Computed values

pair of bare Ru(0001) and, as its reference, amorphous HfO₂ with 6.7 OH/nm², initial uptake of tetrakis(dimethylamido)hafnium after the inhibitor hexamethyldisilazane (100 Pa; a layer with a one-molecule gap in each cell wherever it stays), precursor partial pressure 10 Pa | transition-state theory on rev-vdW-DF2//r2SCAN+rVV10 (no better than guessing on published processes) (remark: this method missed its lab check on sticking probabilities; first steps on ideal surfaces, not a film's selectivity; one patch of a glass that a learned potential made; this approach missed its lab check on selectivity) | log10 of the uptake rate ratio of Ru(0001) to HfO₂ at 150 °C: 0.0 | log10 of the uptake rate ratio of Ru(0001) to HfO₂ at 250 °C: 0.0 | log10 of the uptake rate ratio of Ru(0001) to HfO₂ at 350 °C: 0.2